First-principles data

DFT-LDA gives Mg2HgCd2S5 (I-4m2) (at 1.5 GPa) a cell volume per atom of 23 Å³ per atom.
DFT-LDA gives Rb2NaAgTiSe4 (C222) (at 4 GPa) a cell volume per atom of 25 Å³ per atom.